DFT results

| Compound | System | Functional | Remark | Result |
|---|---|---|---|---|
| Cl-passivated Ge(111), one Cl per top Ge, with 7.2 nm⁻² O added by adsorption | reaction H2O(g) → O(surface) + H2(g), lateral cell area of 1.25 nm² | HSE06//r2SCAN+rVV10 | r2SCAN+rVV10 missed its lab check on metals; a rebuilt layer, which a real surface needn't reach | coverage-averaged reaction energy, 0 → this coverage 0.58 eV |
| clean (2×2) adatom-reconstructed Si(111) surface, with rest atoms, after uptake of 7.8 Br atoms/nm² | reaction 1/2 Br2(g) → Br(surface), lateral cell area of 1.53 nm² | rev-vdW-DF2//r2SCAN+rVV10 | r2SCAN+rVV10 missed its lab check on metals; a rebuilt layer, which a real surface needn't reach | coverage-averaged reaction energy, 0 → this coverage -2.13 eV; avg. reaction energy, initial coverage 5.2 nm⁻², final coverage as stated -2.00 eV |
| clean W(110) surface after uptake of 7.1 Br atoms/nm² | reaction HBr(g) → Br(surface) + 1/2 H2(g), lateral cell area of 0.85 nm² | r2SCAN+rVV10 | this method missed its lab check | coverage-averaged reaction energy, 0 → this coverage -2.16 eV |